Computed values

MgBeSi2As4 in I-4, -1% biaxial strain in the (001) plane; HSE; cell volume per atom: 20.8 A^3/atom